## Fe<sub>2</sub>MnGa (space group I4/mmm)
r2SCAN results
permittivity at 633 nm (ε1): -7.0
permittivity at 633 nm (ε2): 16